1. α-quartz SiO2(0001) with a geminal silanol density of 9.7 nm⁻², F atom (bonded to Si of the surface) of reacted F2 (split into FHO (with OH from the slab, with no bond to the surface) and F (on Si)), surface concentration Γ = 0.70 nm⁻²: r2SCAN ΔSCF on r2SCAN+rVV10 geometries (remark: not checked against measurements; other products may be lower) chemical shift ΔEb of the fluorine 1s binding energy relative to fluorine bonded to fluorine in F2 vapour -4.12 eV, initial-state (IS) contribution to the F 1s core-electron binding energy (CEBE) shift from F bound to another F atom in gaseous F2 -2.47 eV, final-state effect on the fluorine 1s core-level shift from fluorine bonded to another F atom in an isolated F2 molecule -1.65 eV
2. amorphous Al2O3 surface with an OH density of 7.2 nm⁻², inhibitor layer of ethanethiol (bound by EtSH + OH* → C2H5S* + H2O), 1.11 nm² of surface per supercell: rev-vdW-DF2//r2SCAN+rVV10 (remark: r2SCAN+rVV10 missed its lab check on layers' densities and losses; one patch of a glass that a learned potential made; the full layer is unfavourable at 200 °C and 100 Pa; the slab has a lower form) saturation uptake per unit area, until sites run out or further molecules gain over 0.5 eV less than the first 4.5 molecules per nm²
3. zinc-blende gallium antimonide, Cr(i): r2SCAN+rVV10 QTAIM charge of the Cr atom with the defect in the +1 charge state 0.72 e
4. *CH3OH → *CH3O + *H over Ru(10-11): r2SCAN+rVV10//rev-vdW-DF2 (remark: not checked against measurements) ΔE of reaction with adsorbates at infinite separation -1.07 eV